{"formula": "borosilicate glass with four B to 15 Si (modelled as Si30B8O72)", "case": "one N2 molecule", "xc": "r2SCAN on r2SCAN+rVV10 geometries", "remark": "not checked against measurements; the glass is a bond-switching model", "barrier to permeation (highest point of the easiest path through the glass, relative to the free gas, median over 5 cells) [eV]": 0.96, "barrier to diffusion (highest point of the easiest path through the glass, relative to the lowest site, median over 5 cells) [eV]": 1.07}